DFT results

Q: What does r2SCAN+U give for FeAlO(PO4) in No. 14?
A: The net magnetic moment μ is 0.00 μB per atom.